Calculated properties

GeO2 on Ge(001), Ge atom (bonded to 1 O at 1.82 Å and 2 Ge at 2.44 to 2.47 Å; 2.0 Å from the defect's centre; 0.8 Å into the Ge from the interface) at interstitial H (charge -1; 1.0 Å into the amorphous GeO2 from the interface) in a stack by r²SCAN ΔSCF on HSE06 geometries (remark: atoms' shifts narrowly missed their lab check; one small model of the interface; includes a wider rearrangement of the stack; atoms move off their sites; the H stays a proton, with its electrons on the stack's own atoms) -> core-level Ge 2p binding-energy shift (relative to the mean line inside the Ge without the defect) -0.82 eV
pseudomorphic Si0.5Ge0.5/Si(001), Ge atom (bonded to 4 Si at 2.38 to 2.40 Å; 3.9 Å from the defect's centre; 0.7 Å into the Si0.5Ge0.5 from the interface) at a Si vacancy (charge 0; 2.0 Å into the Si from the interface) in a stack by r²SCAN ΔSCF on HSE06 geometries (remark: atoms' shifts narrowly missed their lab check; one small model of the interface) -> core-level Ge 2p binding-energy shift (relative to the mean line inside the Si0.5Ge0.5 without the defect) -0.10 eV
wurtzite AlN, defect pair of a Ge dopant on an Al site and an O dopant on a N site, charge -2, atom: Ge with 3 N at 2.11 to 2.52 Å and 2 Al at 2.70 Å, part of the defect by r²SCAN ΔSCF (remark: such values missed their lab check) -> core-level Ge 2p binding-energy shift (relative to Ge on Al's site at charge +1) -4.66 eV, initial-state part of the Ge 2p shift (relative to Ge on Al's site at charge +1) -4.07 eV, final-state (screening) part of the Ge 2p shift (relative to Ge on Al's site at charge +1) -0.59 eV
zincblende Si0.5Ge0.5 (F-43m, #216), defect pair of a Sb dopant on a Si site and an O interstitial, an ordered alloy, charge -1, atom: Ge with 3 Si at 2.37 to 2.39 Å, 1 Sb at 2.63 Å and 1 O at 2.93 Å, 2.6 Å from the defect by PBEsol ΔSCF on r²SCAN geometries (remark: such values missed their lab check; one k-point can split like atoms by about 0.3 eV) -> core-level Ge 2p binding-energy shift (relative to the perfect crystal) -0.19 eV
SiO2-capped Si0.75Ge0.25(001) pseudomorphically strained to silicon, Ge atom (bonded to 3 Si at 2.39 to 2.72 Å and 1 Ge at 2.43 Å; 2.1 Å from the defect's centre; 7.7 Å into the Si0.75Ge0.25 from the other interface) at a Si vacancy (charge -2; 8.9 Å into the Si0.75Ge0.25 from the interface) in a stack by HSE06 ΔSCF (remark: atoms' shifts narrowly missed their lab check; one small model of the interface; the alloy is an ordered stand-in) -> core-level Ge 2p binding-energy shift (relative to the mean line inside the Si0.75Ge0.25 without the defect) -1.01 eV
Al2O3 on Ge(001), Ge atom (bonded to 1 O at 1.84 Å and 3 Ge at 2.49 to 2.55 Å; 0.0 Å from the defect's centre; 0.3 Å into the Ge from the interface) at a Ge dangling bond (backed by three Ge) (charge +1; 0.3 Å into the Ge from the interface) in a stack by PBEsol ΔSCF on HSE06 geometries (remark: atoms' shifts narrowly missed their lab check; one small model of the interface; includes a wider rearrangement of the stack; a final state kept from drawing electrons into an empty level) -> core-level Ge 2p binding-energy shift (relative to the same atom without the defect) 1.01 eV, initial-state part of the Ge 2p shift (relative to the same atom without the defect) 0.92 eV, final-state (screening) part of the Ge 2p shift (relative to the same atom without the defect) 0.09 eV
hexagonal La2O3 (P-3m1, #164), defect pair of a Ge dopant on a La site and a Ge dopant on a La site, charge -2, on the O site with 4 La at 2.37 to 2.45 Å, atom: Ge with 3 O at 1.83 to 2.10 Å, part of the defect by r²SCAN ΔSCF (remark: such values missed their lab check) -> core-level Ge 2p binding-energy shift (relative to Ge on La's site at charge +1) -1.53 eV, initial-state part of the Ge 2p shift (relative to Ge on La's site at charge +1) -1.29 eV, final-state (screening) part of the Ge 2p shift (relative to Ge on La's site at charge +1) -0.24 eV
monoclinic ZrO2, defect pair of a Ga dopant on a Zr site and a Ge dopant on a Zr site, charge -3, atom: Ge with 3 O at 1.94 to 2.02 Å, part of the defect by r²SCAN ΔSCF (remark: such values missed their lab check) -> core-level Ge 2p binding-energy shift (relative to Ge on Zr's site at charge 0) -2.24 eV, initial-state part of the Ge 2p shift (relative to Ge on Zr's site at charge 0) -2.25 eV, final-state (screening) part of the Ge 2p shift (relative to Ge on Zr's site at charge 0) 0.01 eV
pseudomorphic Si0.75Ge0.25/Si(001), Ge atom (bonded to 4 Si at 2.41 to 2.62 Å; 3.5 Å from the defect's centre; 6.4 Å into the Si0.75Ge0.25 from the other interface) at a Ge vacancy (charge -2; 7.6 Å into the Si0.75Ge0.25 from the interface) in a stack by PBEsol ΔSCF on HSE06 geometries (remark: atoms' shifts narrowly missed their lab check; one small model of the interface) -> core-level Ge 2p binding-energy shift (relative to the same atom without the defect) -0.75 eV, initial-state part of the Ge 2p shift (relative to the same atom without the defect) -0.66 eV, final-state (screening) part of the Ge 2p shift (relative to the same atom without the defect) -0.09 eV
α-Ge, defect pair of substitutional Bi and substitutional In, at the measured lattice, charge 0, atom: Ge with 3 Ge at 2.42 to 2.43 Å and 1 In at 2.53 Å, 2.5 Å from the defect by PBEsol ΔSCF on r²SCAN geometries (remark: such values missed their lab check; one k-point can split like atoms by about 0.3 eV) -> core-level Ge 2p binding-energy shift (relative to the perfect crystal) -0.32 eV
alpha-Al2O3, defect pair of a Ge dopant on an Al site and a La dopant on an Al site, charge -1, atom: Ge with 6 O at 2.04 to 2.32 Å, part of the defect by HSE06 ΔSCF on r²SCAN geometries (remark: such values missed their lab check) -> core-level Ge 2p binding-energy shift (relative to Ge on Al's site at charge +1) -2.91 eV
4H-SiC (P63mc), As on Si's site next to Ge on Si's site, 4H polytype, charge +1, on the Si site with 4 C at 1.88 to 1.89 Å and the Si site with 4 C at 1.89 to 1.90 Å, atom: Ge with 4 C at 1.95 to 1.98 Å, part of the defect by HSE06 ΔSCF on r²SCAN geometries (remark: such values missed their lab check) -> core-level Ge 2p binding-energy shift (relative to Ge on Si's site at charge 0) 0.45 eV